Simulation summary

formula, symmetry, case, theory, remark, result
gas-phase dissociative ionization e⁻ + HfCl2(NEtMe) → HfCl2 + NEtMe⁺ (rearranged) + 2 e⁻, -, -, PBE0-D3(BJ)//ωB97X-D3(BJ), not checked against measurements, thermochemical threshold E_th(0 K) 9.35 eV
"Zn and Ta co-doped wurtzite GaN (8.33% and 4.17% of cation sites, respectively)", -, "stress-free, one quasi-random Ga42Zn4Ta2N48 cell", PBEsol, the same calculation in r2SCAN+rVV10 missed its lab check, ε_∞ perpendicular to c 6.11; ε_zz^∞ (z ∥ c) 6.31
the gas-phase ion-pair formation e⁻ + CrBr → Cr⁺ + Br⁻ + e⁻, -, -, PBE0-D3(BJ)//ωB97X-D3(BJ), not checked against measurements, thermochemical threshold E_th(0 K) 7.02 eV
amorphous TiO2 with 4.1 OH per nm², -, "reaction O-H* + Ru(EtCp)(NC4H4) → O-Ru(EtCp)* + pyrrole (Ru(EtCp)(NC4H4) = (ethylcyclopentadienyl)(pyrrolyl)ruthenium), 1.46 nm² cell, gas at 10 Pa", transition-state theory on optB88-vdW//r2SCAN+rVV10, r2SCAN+rVV10 missed its lab check on sticking probabilities; one patch of a glass that a learned potential made; with estimated vibrations, "Arrhenius E_a of the reaction from the adsorbed state at 250 °C 0.87 eV; lg(k/s⁻¹) for the reaction starting from the adsorbed state, 250 °C 4.8; log10(k_rev/s⁻¹) at 250 °C 7.1; log10 of the reaction probability per surface collision at 250 °C 0.0"
Si(NH2)2(OH)-NHSiH3 (silicon nitride cluster model) + H2O at the first intermediate of NH3-assisted Si-N cleavage in aqueous solution, -, "3 further explicit waters, etchant at 1 mol/L, associative path; at this point: adduct", ωB97M-V/SMD//B3LYP-D4, -, Si-N Wiberg bond order (bond to the leaving group) 0.72; q_IAO(central Si) 1.74 e; intrinsic atomic orbital (IAO) charge of the departing nitrogen -1.18 e
amorphous form of ZrF4, -, "top Zr atom (originally bonded to 6 F), 1.39 nm² cell", r2SCAN+rVV10, one site of one small amorphous model, q_Bader(Zr) 2.89 e; d_min(Zr–surface) 2.02 Å
"vacancy-compensated Mn-doped Pca2₁ HfO2, Mn on 6.25% of cation sites and vacancies on 3.12% of O sites", -, "stress-free, one quasi-random Hf30Mn2O62 cell, uniform polarization reversal through the tetragonal structure", r2SCAN, not checked against measurements, "energy barrier to polarisation reversal, ΔE_b 60.0 meV per formula unit; total energy change on polarization reversal with the dopant configuration frozen 22.9 meV per formula unit; spontaneous polarization P_s (half the switched charge along c) 44.8 μC/cm2"
bare non-crystalline InGaZnO4, -, "N atom (bonded to 2 C and Hf, and to Ga of the surface) of intact adsorbed Hf(NMe2)4, coverage 0.86 per nm²", PBEsol ΔSCF on r2SCAN+rVV10 geometries, "its lab check passed, but had no case like this; one small patch, and a learned potential made the glass; partly dissociated, with a bond stretched by over 18%", N 1s XPS binding energy referred to the vacuum level of the surface before adsorption and calibrated to a single measured peak 404.18 eV
"EtSH adsorbed on Si(111), with one Cl on each top Si atom", -, "coverage 0.87 per nm², intact", r2SCAN+rVV10, -, energy cost of deforming the surface to its adsorbed geometry 0.00 eV; adsorbate distortion energy 0.00 eV; interaction energy of the deformed adsorbate and surface -0.26 eV; nonlocal correlation contribution to the adsorption energy (dispersion) -0.17 eV
aqueous cleavage of the Si-O bond of Si(OH)3-OSO2OH (a cluster model of SiO2 in sulfuric acid) by water, -, "3 further explicit waters, in pure water, associative path", ωB97M-V/SMD//B3LYP-D4, this method missed its lab check, electronic energy ΔE of the prereaction complex referenced to the free reactants -95.8 kJ mol⁻¹; TS1 electronic energy relative to the free reactants (Si-O bond forms) -75.6 kJ mol⁻¹; electronic energy change on forming the intermediate adduct from the isolated reactants -81.9 kJ mol⁻¹; electronic energy of TS2 (Si-O bond cleavage and H transfer) relative to the separated reactants -54.2 kJ mol⁻¹; electronic energy of the post-reaction complex with respect to the separated reactants -109.1 kJ mol⁻¹
"solid Hf(C5H4SiMe3)(C7H7) (C5H4SiMe3 has SMILES C[Si](C)(C)c1cc[cH-]c1, C7H7 has SMILES C1=CC=C[CH-]C=C1)", -, "molecular crystal, space group P21/c, 4 formula units per primitive cell, hypothetical packing copied from the Zr analogue", rev-vdW-DF2, "this method missed its lab check on differences between like compounds; probably too high, as the crystal has no thermal expansion or disorder", "ΔS_subl (T = 298 K, P = 1 bar) 225 J/(mol K)"
zinc-blende BAs, -, "Fe_B, neutral, 1 unpaired electron", HSE06, "rough, as its spin state depends on the k-points", smallest eigenvalue of the on-site force-constant matrix of Fe 16.9 eV/Å²; on-site force constant of Fe along the intermediate principal axis 16.9 eV/Å²; largest eigenvalue of the on-site force-constant matrix of Fe 21.5 eV/Å²
Cu, "Fm-3m, cubic", "pair of substitutional P and S atoms on the Cu sublattice, 108-site supercell, 3.69 Å apart, on lattice sites 3.57 Å apart, sharing 4 host neighbours", PBEsol on rescaled r2SCAN geometries, the same calculation in r2SCAN missed its lab check on indium's pairs in Cu and Ag, binding energy (positive for attraction) 0.057 eV
Si–C bond cleavage by HF in the low-k organosilicate cluster model Si(OSiH3)3-CH3 in aqueous solution, -, "3 further explicit waters, etchant at 1 mol/L, an alternative to the lowest path found, associative path", ωB97M-V/C-PCM//B3LYP-D4, this method missed its lab check, "free energy of activation ΔG_act (25 °C, max. rise from reactants or any prior minimum) 186.1 kJ mol⁻¹"
PH3 adsorbate on the clean (110) face of rutile-structured SnO2, -, "coverage 0.78 per nm², intact", rev-vdW-DF2//r2SCAN+rVV10, "not checked against measurements; electrons probably enter the slab's conduction band, so it's sensitive to the cell and method; a lower structure may have been missed; depends on the slab's thickness", adsorption energy (negative if bound) -1.46 eV
amorphous 4:2:3 indium-gallium-zinc oxide, -, "O atom (bonded to 4 In; to 3 In without the defect; 3.90 Å from the defect) at an O vacancy holding one H (charge -1; as H on metal; the missing O was bonded to 2 In and 2 Ga; nearest metals In at 1.5 Å, Zn at 1.7 Å, In at 2.3 Å, Ga at 2.8 Å and Ga at 3.7 Å)", HSE06 on r2SCAN geometries, "such values missed their lab check; a learned potential made the glass; metals trap two of the electrons, and in HSE06 such forms are almost never as stable as charge +1; the sign means little, as η is near 1", ¹⁷O quadrupolar coupling constant C_Q 2.74 MHz
cyclo[CCHCHCHCHCH] adsorbate on the Al-terminated (100) surface of RuAl, -, -, r2SCAN+rVV10//rev-vdW-DF2, the same calculation in rev-vdW-DF2 missed its lab check, formation energy referenced to gas-phase CH4 and H2 7.11 eV
one Ne atom on a free-standing trigonal prismatic (1H) MoS2 monolayer with one top-plane S atom removed, -, at the transition state for passing through, r2SCAN+rVV10, -, membrane deformation energy 2.88 eV; total magnetic moment 0.00 μ_B; size of the largest atomic moment that opposes the main one (in its PAW sphere) 0.63 μB; size of the largest atomic moment (in its PAW sphere) 0.63 μB
reaction IrH2Cl(g) → IrHCl(g) + H(g), -, -, B2GP-PLYP-D3(BJ)//ωB97X-D3(BJ), not checked against measurements, energy required to break the bond at T = 0 K 3.08 eV
the reaction C2H4* → CH2CH* + H* on Si-terminated hexagonal MoSi2(10-11), -, -, harmonic transition-state theory on RPBE//rev-vdW-DF2, -, "log₁₀ of the forward rate constant k_f (s⁻¹) at 200 °C 3.8; log₁₀ of the forward rate constant k_f (s⁻¹) at 300 °C 5.4; log₁₀ of the forward rate constant k_f (s⁻¹) at 400 °C 6.5; log10 k_b (s⁻¹ per site, unit coverages) at 300 °C 8.4; log10 of the reactive sticking coefficient at 300 °C -4.4"
gas-phase reaction SeH(hmds) → SeH + hmds, -, hmds: bis(trimethylsilyl)amido, a collision-limit estimate on PBE0-D3(BJ), not checked against measurements, log10 of an upper bound on the high-pressure rate constant in s⁻¹ at 200 °C -8.6; log10 of an upper bound on the high-pressure rate constant in s⁻¹ at 300 °C -3.9; log10 of an upper bound on the high-pressure rate constant in s⁻¹ at 400 °C -0.6
shorted FeCAP made of (001)-oriented Pca21 Hf0.5Zr0.5O2 and W(110) electrodes, -, "8 cation planes thick, ordered alloy, bcc W strained to fit the film, abrupt single-domain model, polarization counted from cubic fluorite, with La in place of all the outermost cations and 1/2 O removed for each outermost cation at its top interface, polarized toward the top interface, planes counted from the interface that the polarization points away from", r2SCAN+rVV10, not checked against measurements, layer-averaged cation Bader charge (cation layer 7) 2.65 e; layer-averaged cation Bader charge (cation layer 8) 1.89 e
"NO adsorbed on a free monolayer of MoS2, with one top S in 16 missing", -, "coverage 0.72 per nm², intact", r2SCAN+rVV10, -, net atoms-in-molecules (Bader) charge on the adsorbate -0.87 e; adsorbate-induced shift of the vacuum level 0.14 eV; absolute Hirshfeld spin moment of the adsorbate 0.58 μ_B
Al–ligand bond scission in adsorbed Al(N(CH3)2)3Cl yielding surface-bound Al(N(CH3)2)2Cl and N(CH3)2 fragments on Al/Sc-terminated Al3Sc(111), -, -, r2SCAN+rVV10//rev-vdW-DF2, this method puts whole depositions too far uphill, ΔE_rxn (species adsorbed separately) -0.05 eV